SrLaH6 [R-3m, no. 166]
functional: r²SCAN
H s partial density of states at the Fermi level: 0.081 per eV per atom of any kind

Cs3NaRuH6 [R-3m, no. 166]
functional: r²SCAN
H s partial density of states at the Fermi level: 0.000 per eV per atom of any kind